Ti-V-W compound Ti2V2W3 (#166); r2SCAN meta-GGA; Ti 3d partial density of states at the Fermi level per eV per Ti atom: 0.87; V 3d partial density of states at the Fermi level per eV per V atom: 0.95; W 5d partial density of states at the Fermi level per eV per W atom: 0.44
D023 HfAl3; r2SCAN meta-GGA; Hf 5d partial density of states at the Fermi level per eV per Hf atom: 0.56; Al 3p partial density of states at the Fermi level per eV per Al atom: 0.11
Mg2Ni3Si2 (magnesium nickel silicide) (#51); r2SCAN meta-GGA; Ni 3d partial density of states at the Fermi level per eV per Ni atom: 0.42; Si 3p partial density of states at the Fermi level per eV per Si atom: 0.44
Y-Pt-Au compound YPtAu (#63); r2SCAN meta-GGA; Y 4d partial density of states at the Fermi level per eV per Y atom: 0.67; Pt 5d partial density of states at the Fermi level per eV per Pt atom: 0.20; Au 5d partial density of states at the Fermi level per eV per Au atom: 0.043
YSnGe2 (yttrium tin germanide) (#123); r2SCAN meta-GGA; Y 4d partial density of states at the Fermi level per eV per Y atom: 0.41; Sn 5s partial density of states at the Fermi level per eV per Sn atom: 0.087; Sn 5p partial density of states at the Fermi level per eV per Sn atom: 0.39; Ge 4s partial density of states at the Fermi level per eV per Ge atom: 0.083; Ge 4p partial density of states at the Fermi level per eV per Ge atom: 0.39
Ti3Pd4Si4 (titanium palladium silicide) (#71); r2SCAN meta-GGA; Ti 3d partial density of states at the Fermi level per eV per Ti atom: 0.63; Pd 4d partial density of states at the Fermi level per eV per Pd atom: 0.15; Si 3p partial density of states at the Fermi level per eV per Si atom: 0.13
Sr2MnPt7P3 (I-4m2); r2SCAN meta-GGA; Sr 4d partial density of states at the Fermi level per eV per Sr atom: 0.15; Mn 3d partial density of states at the Fermi level per eV per Mn atom: 0.10; Pt 5d partial density of states at the Fermi level per eV per Pt atom: 0.34; P 3p partial density of states at the Fermi level per eV per P atom: 0.34
TlCu2SnF8 (thallium copper tin fluoride) (#2); r2SCAN+U; Tl 6s partial density of states at the Fermi level per eV per Tl atom: 0.015; Tl 6p partial density of states at the Fermi level per eV per Tl atom: 0.033; Cu 3d partial density of states at the Fermi level per eV per Cu atom: 1.79; Sn 5s partial density of states at the Fermi level per eV per Sn atom: 0.039; Sn 5p partial density of states at the Fermi level per eV per Sn atom: 0.010; F 2p partial density of states at the Fermi level per eV per F atom: 0.081
VMn2NiP2 (Pmc21); r2SCAN meta-GGA; V 3d partial density of states at the Fermi level per eV per V atom: 0.23; Mn 3d partial density of states at the Fermi level per eV per Mn atom: 0.21; Ni 3d partial density of states at the Fermi level per eV per Ni atom: 0.069; P 3p partial density of states at the Fermi level per eV per P atom: 0.029
Sr-Au-Zn-Sn compound Sr2Au4Zn3Sn (#115); r2SCAN meta-GGA; Sr 4d partial density of states at the Fermi level per eV per Sr atom: 0.47; Au 5d partial density of states at the Fermi level per eV per Au atom: 0.055; Zn 3d partial density of states at the Fermi level per eV per Zn atom: 0.006; Sn 5s partial density of states at the Fermi level per eV per Sn atom: 0.024; Sn 5p partial density of states at the Fermi level per eV per Sn atom: 0.52
ScRhCu4 (F-43m); r2SCAN meta-GGA; Sc 3d partial density of states at the Fermi level per eV per Sc atom: 1.11; Rh 4d partial density of states at the Fermi level per eV per Rh atom: 0.69; Cu 3d partial density of states at the Fermi level per eV per Cu atom: 0.15
Ni-In-Ga compound Ni2InGa5 (#71); r2SCAN meta-GGA; Ni 3d partial density of states at the Fermi level per eV per Ni atom: 0.38; In 5s partial density of states at the Fermi level per eV per In atom: 0.084; In 5p partial density of states at the Fermi level per eV per In atom: 0.25; Ga 4s partial density of states at the Fermi level per eV per Ga atom: 0.076; Ga 4p partial density of states at the Fermi level per eV per Ga atom: 0.19
Ca2Ni6AlSi (calcium nickel aluminum silicide) (#148); r2SCAN meta-GGA; Ca 3d partial density of states at the Fermi level per eV per Ca atom: 0.23; Ni 3d partial density of states at the Fermi level per eV per Ni atom: 0.75; Al 3p partial density of states at the Fermi level per eV per Al atom: 0.32; Si 3p partial density of states at the Fermi level per eV per Si atom: 0.52
Ca2PtGa2 (C2/m); r2SCAN meta-GGA; Ca 3d partial density of states at the Fermi level per eV per Ca atom: 0.35; Pt 5d partial density of states at the Fermi level per eV per Pt atom: 0.21; Ga 4s partial density of states at the Fermi level per eV per Ga atom: 0.036; Ga 4p partial density of states at the Fermi level per eV per Ga atom: 0.68
Ca-Y-Mg-Au compound CaYMg2Au4 (#166); r2SCAN meta-GGA; Ca 3d partial density of states at the Fermi level per eV per Ca atom: 0.56; Y 4d partial density of states at the Fermi level per eV per Y atom: 1.36; Au 5d partial density of states at the Fermi level per eV per Au atom: 0.064
Sc-Ir compound Sc11Ir4 (#225); r2SCAN meta-GGA; Sc 3d partial density of states at the Fermi level per eV per Sc atom: 0.82; Ir 5d partial density of states at the Fermi level per eV per Ir atom: 0.095
Mg-Pt-Zn compound Mg5Pt6Zn (#65); r2SCAN meta-GGA; Pt 5d partial density of states at the Fermi level per eV per Pt atom: 0.12; Zn 3d partial density of states at the Fermi level per eV per Zn atom: 0.007
CoTi4Te8 (cobalt titanium telluride) (#12); r2SCAN+rVV10; Co 3d partial density of states at the Fermi level per eV per Co atom: 0.32; Ti 3d partial density of states at the Fermi level per eV per Ti atom: 1.07; Te 5s partial density of states at the Fermi level per eV per Te atom: 0.009; Te 5p partial density of states at the Fermi level per eV per Te atom: 0.15
Ti2AlSi3 (titanium aluminum silicide) (#38); r2SCAN meta-GGA; Ti 3d partial density of states at the Fermi level per eV per Ti atom: 0.72; Al 3p partial density of states at the Fermi level per eV per Al atom: 0.11; Si 3p partial density of states at the Fermi level per eV per Si atom: 0.081
Y-Pt-Al compound Y2PtAl (#11); r2SCAN meta-GGA; Y 4d partial density of states at the Fermi level per eV per Y atom: 0.67; Pt 5d partial density of states at the Fermi level per eV per Pt atom: 0.17; Al 3p partial density of states at the Fermi level per eV per Al atom: 0.78
Ce-Cu-Sn compound CeCuSn (#186); r2SCAN meta-GGA; Ce 5d partial density of states at the Fermi level per eV per Ce atom: 0.058; Ce 4f partial density of states at the Fermi level per eV per Ce atom: 0.035; Cu 3d partial density of states at the Fermi level per eV per Cu atom: 0.010; Sn 5s partial density of states at the Fermi level per eV per Sn atom: 0.00; Sn 5p partial density of states at the Fermi level per eV per Sn atom: 0.027
Zr-Ti-In compound Zr3Ti2In3 (#193); r2SCAN meta-GGA; Zr 4d partial density of states at the Fermi level per eV per Zr atom: 0.87; Ti 3d partial density of states at the Fermi level per eV per Ti atom: 0.85; In 5s partial density of states at the Fermi level per eV per In atom: 0.005; In 5p partial density of states at the Fermi level per eV per In atom: 0.16
Ca-Ni-Cu compound Ca3Ni3Cu (#63); r2SCAN meta-GGA; Ca 3d partial density of states at the Fermi level per eV per Ca atom: 0.30; Ni 3d partial density of states at the Fermi level per eV per Ni atom: 0.73; Cu 3d partial density of states at the Fermi level per eV per Cu atom: 0.16
Y2IrAu3Al4 (P-4m2); r2SCAN meta-GGA; Y 4d partial density of states at the Fermi level per eV per Y atom: 0.78; Ir 5d partial density of states at the Fermi level per eV per Ir atom: 0.83; Au 5d partial density of states at the Fermi level per eV per Au atom: 0.13; Al 3p partial density of states at the Fermi level per eV per Al atom: 0.34